H transfer from adsorbed CH₃ to the Mo/Si-terminated tetragonal MoSi₂(110) surface to give CH₂* and H* by optB88-vdW//rev-vdW-DF2 (remark: not checked against measurements) -> reaction energy with each species adsorbed separately -0.01 eV
loss of one H atom from adsorbed CH₃CHI to the Pt(111) surface, leaving CH₂CHI* and H* by rev-vdW-DF2 (remark: not checked against measurements) -> reaction energy with each species adsorbed separately -0.01 eV
OH-covered a-InGaZnO₄ with 6.9 OH sites per nm², reaction O-H* + ZrCl4 → O-ZrCl3* + HCl (first ligand exchange), 1.16 nm² supercell by HSE06-D3(BJ)//r2SCAN+rVV10 (remark: not checked against measurements; one patch of a glass that a learned potential made) -> energy of reaction ΔE_r at the most favourable site studied (reactants and products both separated) -1.54 eV
SiCl₂CH₂CHCH₂* → CH₂CHCH₂* + SiCl₂* on Co/Si-terminated CoSi₂(110) by RPBE//rev-vdW-DF2 (remark: not checked against measurements) -> reaction energy with each species adsorbed separately 0.47 eV
reaction Hf(N(CH3)2)(NH3)(Cp)* → Hf(N(CH3)2)(NH2)(Cp)* + H* on Hf/N-terminated HfN(100) by RPBE//rev-vdW-DF2 (remark: this method puts whole depositions too far uphill) -> reaction energy with each species adsorbed separately -2.01 eV
adsorbed N(CH₃)₃ → adsorbed CH₃N(CH₂)CH₃ + adsorbed H on η2-CuAl(001) with Al/Cu termination, lattice axes labelled so that b < c < a by RPBE//rev-vdW-DF2 (remark: not checked against measurements) -> reaction energy with each species adsorbed separately 0.10 eV
amorphous La₂Si₂O₇ network, reaction Si-O + CH3OH → Si-OCH3 + H-O of one molecule with one Si-O bond, at one 1.63 Å bond picked for a low transition state and for a low product, with the attacked Si bonded to 4 O, and the leaving O to 1 Si and 2 La at angles of 100° and 130° to the bond by r2SCAN on r2SCAN+rVV10 geometries (remark: the same calculation in r2SCAN+rVV10 missed its lab check on reaction energies; a learned potential made the glass; other bonds change too; the search is unsure in glasses with a metal; includes a lasting rearrangement of the glass) -> ΔE_rxn (vs. free molecule + empty glass, negative = favourable) -0.34 eV
the reaction CH3N(CH3)CH2CHNCH* → N(CH3)2* + CH2CHNCH* on Al-terminated NiAl(100) by optB88-vdW//rev-vdW-DF2 (remark: not checked against measurements) -> reaction energy with each species adsorbed separately -0.65 eV